Computed values

r2SCAN+rVV10 run on tetragonal AlC2Hf (P4/mmm) finished: density of states within about 0.2 eV of the Fermi level = 0.579 states/eV per atom, mean Fermi velocity = 4.607 10⁵ m/s
TM run on tetragonal silver tetraiodocadmate (Ag2CdI4) (P-42m) finished: volume = 36 Å³ per atom
r²SCAN run on rhombohedral GeIn2S (R-3m), in the unit cell of In2SiS (remark: without LO-TO splitting) finished: highest zone-center phonon frequency = 190 cm⁻¹
r2SCAN+rVV10 run on tetragonal InNi2Pt2Sc2Zn (P-4m2) finished: volume = 15 Å³ per atom
r²SCAN run on monoclinic BiLu2O8Ta (C2) (remark: without LO-TO splitting) finished: highest zone-center phonon frequency = 794 cm⁻¹
LDA run on tetragonal MnY2Zn3 (P4/mmm) finished: net magnetic moment = 0.5 μB per atom
r2SCAN+D3(BJ)-ATM run on Mg2Hg2ZnS5 (Cm) finished: mean electron effective mass = 0.20 electron masses
rMS-RPBEl run on trigonal Ni2Pt3Ru (P3m1) finished: density of states within about 0.2 eV of the Fermi level = 1.058 states/eV per atom, spin polarisation near the Fermi level = -28.09 %, largest spin moment on one atom = 1.015 μB
GGA-PBEsol run on tetragonal AgAl5Ti (P4/mmm) finished: formation energy = -0.1 eV per atom
rVV10 run on triclinic AuGaTe2 (P1), biaxial ε∥ = -1%, (001) plane finished: volume = 30 Å³ per atom
HSE run on MgAl2Se4 (I-42m), +3% biaxial strain in the (001) plane finished: computed band gap = 2.9 eV
TASK run on tetragonal CdS2Sn (P4/mmm) finished: density of states within about 0.2 eV of the Fermi level = 0.105 states/eV per atom
r²SCAN run on monoclinic CsKLi2Se4Zr (P2) finished: hole mass (harmonic mean over directions) = 1.057 m_e, highest zone-centre vibration of the computed cell = 406.1 cm⁻¹, energy of mixing from Cs2Li2ZrSe4 and K2Li2ZrSe4 in the C222 structure = 3.908 meV/atom
AM05 run on monoclinic GeIn2O7Si (P21) (remark: doubtful: it includes the strain energy of another functional's geometry) finished: formation energy = -1.9 eV per atom
r²SCAN run on Cs2RbAlF6 (Fm-3m) finished: volume = 18 Å³ per atom
GGA-PBEsol run on BaCaZnAs2 (Cmc21) (remark: doubtful) finished: static dielectric constant = 20